DFT results

formula & space group & case & method & remark & result \\
\hline
tantalum nitride TaN & P-6m2, No. 187 & F interstitial defect (F_i), HF/H2 atmosphere at 1 bar per gas, in the absence of compound formation & PBEsol on rescaled r2SCAN geometries & not checked against measurements & log10 of the fluorine solubility (atoms per host atom) at 100 °C -60.2; log10 of the fluorine solubility (atoms per host atom) at 400 °C -35.9; log10 of the fluorine solubility (atoms per host atom) at 800 °C -24.5 \\
the gas-phase reaction Si(NHEt)(NMe2)3 → SiH(NMe2)3 + HN=CHMe & - & - & ωB97M(2)//PBE0-D3(BJ) & not checked against measurements & reaction enthalpy change, ΔH_rxn (298 K) 157.6 kJ/mol \\
dissociation of adsorbed HF into adsorbed F and H on Al-terminated θ-CuAl2(001) & - & - & rev-vdW-DF2 & not checked against measurements & surface reaction energy ΔE, each adsorbate in its own cell -1.64 eV \\
zinc blende AlP & F-43m, No. 216 & N interstitial defect (N_i) & r2SCAN meta-GGA & this charge state isn't settled & nearest-neighbour distance d_NN of N (neighbour: P), charge +1 1.62 Å \\